Task: estimate the rVV10 result for triclinic AuAgN₄Te₂ [P1̄] (remark: doubtful: the cell and its end members may not have kept one structure).
Answer: mixing enthalpy with respect to P1̄ AuN₂Te and P1̄ AgN₂Te 14.67 meV atom⁻¹